DFT results

compound	system	theory	remark	result
oxidation of the Si-Ge bond in the SiGe cluster model Si(GeH3)3-GeH3 by aqueous peracetic acid	3 additional explicit water molecules, 1 M etchant, single-step oxidation	ωB97M-V/SMD//B3LYP-D4	this method missed its lab check; ωB97M-V's barriers for Ge and SiGe are far above those from measured etch rates	free energy of activation ΔG_act (25 °C, max. rise from reactants or any prior minimum) 130.2 kJ mol⁻¹; common logarithm of the transition-state theory (TST) rate per bond per second in 1 molar etchant at 25 °C -10.0; log k_2 (Eyring, per bond, k_2 in M⁻¹ s⁻¹, 25 °C, infinite dilution) -10.0
Si-O bond breaking by F⁻(aq) in a cluster model of hydrogen silsesquioxane (SiH2(OSiH3)-OSiH3)	microsolvated by 3 extra waters, 1 mol/L etchant, associative route	LC-ωPBE-D3(BJ)/SMD//B3LYP-D4	this method missed its lab check; rough, as its top isn't a saddle	free energy of activation ΔG_act (25 °C, max. rise from reactants or any prior minimum) 119.3 kJ mol⁻¹; common logarithm of the transition-state theory (TST) rate per bond per second in 1 molar etchant at 25 °C -8.1